Calculations on NaScB4 (P6/mmm) with DFT-r2SCAN yield a net moment of 0.00 μB per atom.
Calculations on monoclinic AlGaK$_2$Se$_4$ (C2/c, monoclinic) with DFT-r2SCAN yield a net moment of 0.00 μB per atom.
Calculations on Mn2Al15C8 (P2/c) with DFT-r2SCAN yield a net moment of 0.00 μB per atom.
Calculations on monoclinic ordered Sb$_2$Se$_{2.5}$S$_{0.5}$ (P2$_1$/m, monoclinic) with r2SCAN+rVV10 yield a net moment of 0.00 μB per atom.